First-principles data

Compound & Case & Functional & ²⁵Mg quadrupolar coupling constant CQ [MHz] & net unpaired spin inside the atomic Voronoi polyhedron [electrons] \\
\hline
alpha-Al₂O₃ & N on the O site paired with Mg on the Al site (N_O–Mg_Al), charge -1, spin 1/2, about C1 symmetry, nucleus: Mg with 5 O at 1.93 to 2.12 Å and 1 N at 2.18 Å, part of the defect, 2.18 Å from the atom with the most spin & DD-PBE0 on HSE06 geometries & 4.49 & 0.024 \\
magnesium oxide MgO & Os on the Mg site (Os_Mg), charge -1, spin 1/2, about D4h symmetry, nucleus: Mg with 6 O at 2.07 to 2.16 Å, 2.94 Å from the atom with the most spin, mean of 8 alike & r2SCAN on HSE06 geometries & 2.71 & 0.003 \\